Simulation summary

When PtPd3Te2Se6 in No. 1 is calculated with r²SCAN+D3(BJ), the mean nearest-neighbour (NN) distance of selenium for a coordination number of 3 is 2.544 Å. When Zr2Hf2S6TeSe in No. 8 is calculated with r²SCAN+D3(BJ), the mean nearest-neighbour (NN) distance of selenium for a coordination number of 3 is 2.668 Å and the mean nearest-neighbour (NN) distance of tellurium for a coordination number of 3 is 2.889 Å. When Sc2SeSTe in No. 8 is calculated with r²SCAN+rVV10, the mean nearest-neighbour (NN) distance of selenium for a coordination number of 3 is 2.705 Å and the mean nearest-neighbour (NN) distance of sulfur for a coordination number of 3 is 2.633 Å. When HfZrTiSe6 in Cm is calculated with r²SCAN+D3(BJ), the mean nearest-neighbour (NN) distance of selenium for a coordination number of 3 is 2.635 Å. When TaPt2Se2S3Te in No. 8 is calculated with r²SCAN+D3(BJ), the mean nearest-neighbour (NN) distance of selenium for a coordination number of 3 is 2.539 Å and the mean nearest-neighbour (NN) distance of sulfur for a coordination number of 3 is 2.473 Å. When Ta4Se9S3 in Pm is calculated with r²SCAN+D3(BJ), the mean nearest-neighbour (NN) distance of selenium for a coordination number of 3 is 2.645 Å and the mean nearest-neighbour (NN) distance of sulfur for a coordination number of 3 is 2.538 Å. When Zr4AsSeS4 in No. 8 is calculated with r²SCAN, the mean nearest-neighbour (NN) distance of selenium for a coordination number of 3 is 2.689 Å and the mean nearest-neighbour (NN) distance of sulfur for a coordination number of 3 is 2.591 Å. When W3Se2S3Te in Cm is calculated with r²SCAN+D3(BJ), the mean nearest-neighbour (NN) distance of selenium for a coordination number of 3 is 2.538 Å and the mean nearest-neighbour (NN) distance of sulfur for a coordination number of 3 is 2.405 Å. We ran r²SCAN+D3(BJ) on Hf3TaS2Se6 in No. 10 and found that its mean nearest-neighbour (NN) distance of selenium for a coordination number of 3 is 2.641 Å. When W2Mo2S2Te5Se in No. 8 is calculated with HSE06+D3, the mean nearest-neighbour (NN) distance of selenium for a coordination number of 3 is 2.512 Å and the mean nearest-neighbour (NN) distance of tellurium for a coordination number of 3 is 2.696 Å. We ran r²SCAN+rVV10 on WMo2STe4Se in No. 8 and found that its mean nearest-neighbour (NN) distance of selenium for a coordination number of 3 is 2.542 Å and its mean nearest-neighbour (NN) distance of tellurium for a coordination number of 3 is 2.720 Å. We ran rev-vdW-DF2 on Cu4Sb4SeS3Te4 in No. 6 and found that its mean nearest-neighbour (NN) distance of selenium for a coordination number of 3 is 2.807 Å and its mean nearest-neighbour (NN) distance of sulfur for a coordination number of 3 is 2.688 Å. When Hf2PtS2Te2Se2 in Cm is calculated with r²SCAN+D3(BJ), the mean nearest-neighbour (NN) distance of selenium for a coordination number of 3 is 2.591 Å and the mean nearest-neighbour (NN) distance of tellurium for a coordination number of 3 is 2.852 Å. We ran HSE on FeSbSe in P21/c and found that its mean nearest-neighbour (NN) distance of selenium for a coordination number of 3 is 2.332 Å. When In6TeSeF14 in No. 8 is calculated with rev-vdW-DF2, the mean nearest-neighbour (NN) distance of selenium for a coordination number of 3 is 2.619 Å and the mean nearest-neighbour (NN) distance of tellurium for a coordination number of 3 is 2.796 Å. When Zn2SnSe3S in No. 8 is calculated with HSE, the mean nearest-neighbour (NN) distance of selenium for a coordination number of 3 is 2.500 Å and the mean nearest-neighbour (NN) distance of sulfur for a coordination number of 3 is 2.386 Å. When Sn4Ge4SeS7 in No. 1 is calculated with r²SCAN+rVV10, the mean nearest-neighbour (NN) distance of selenium for a coordination number of 3 is 2.618 Å. We ran r²SCAN+D3(BJ) on TaHf2S4Se2 in No. 8 and found that its mean nearest-neighbour (NN) distance of selenium for a coordination number of 3 is 2.661 Å. When Cr2Ga2SeS5 in No. 8 is calculated with r²SCAN+rVV10, the mean nearest-neighbour (NN) distance of selenium for a coordination number of 3 is 2.443 Å and the mean nearest-neighbour (NN) distance of sulfur for a coordination number of 3 is 2.369 Å. When HfZr2S2TeSe3 in Cm is calculated with r²SCAN+D3(BJ), the mean nearest-neighbour (NN) distance of selenium for a coordination number of 3 is 2.687 Å and the mean nearest-neighbour (NN) distance of tellurium for a coordination number of 3 is 2.889 Å. When Pt4S6TeSe in No. 8 is calculated with r²SCAN+D3(BJ), the mean nearest-neighbour (NN) distance of selenium for a coordination number of 3 is 2.491 Å and the mean nearest-neighbour (NN) distance of tellurium for a coordination number of 3 is 2.621 Å. When ScBi2Se4Cl in C2/m is calculated with GGA-PBEsol, the mean nearest-neighbour (NN) distance of selenium for a coordination number of 3 is 2.747 Å. When Mo3Se4Te2 in No. 8 is calculated with r²SCAN+rVV10, the mean nearest-neighbour (NN) distance of selenium for a coordination number of 3 is 2.536 Å. When Ta4Se7S in No. 6 is calculated with r²SCAN+D3(BJ), the mean nearest-neighbour (NN) distance of selenium for a coordination number of 3 is 2.593 Å and the mean nearest-neighbour (NN) distance of sulfur for a coordination number of 3 is 2.462 Å. When Sn2TiS4TeSe in No. 8 is calculated with r²SCAN+D3(BJ), the mean nearest-neighbour (NN) distance of selenium for a coordination number of 3 is 2.598 Å and the mean nearest-neighbour (NN) distance of tellurium for a coordination number of 3 is 2.851 Å. We ran r²SCAN+rVV10 on Ge2TeSe2S4 in C2/m and found that its mean nearest-neighbour (NN) distance of selenium for a coordination number of 3 is 2.549 Å and its mean nearest-neighbour (NN) distance of sulfur for a coordination number of 3 is 2.547 Å. When Cr2Ga2Se3S3 in No. 8 is calculated with r²SCAN+rVV10, the mean nearest-neighbour (NN) distance of selenium for a coordination number of 3 is 2.480 Å and the mean nearest-neighbour (NN) distance of sulfur for a coordination number of 3 is 2.370 Å. When PdNb2TeSe5 in Cm is calculated with r²SCAN+rVV10, the mean nearest-neighbour (NN) distance of selenium for a coordination number of 3 is 2.606 Å and the mean nearest-neighbour (NN) distance of tellurium for a coordination number of 3 is 2.751 Å. We ran HSE on LuInTeSe in No. 8 and found that its mean nearest-neighbour (NN) distance of selenium for a coordination number of 3 is 2.805 Å and its mean nearest-neighbour (NN) distance of tellurium for a coordination number of 3 is 3.066 Å. When Ga2TeSe in No. 10 is calculated with HSE06+D3, the mean nearest-neighbour (NN) distance of selenium for a coordination number of 3 is 2.485 Å. We ran rev-vdW-DF2 on Ga8Se3S5 in No. 8 and found that its mean nearest-neighbour (NN) distance of selenium for a coordination number of 3 is 2.464 Å and its mean nearest-neighbour (NN) distance of sulfur for a coordination number of 3 is 2.362 Å. When TaSe2 in C2/m is calculated with r²SCAN+D3(BJ), the mean nearest-neighbour (NN) distance of selenium for a coordination number of 3 is 2.597 Å.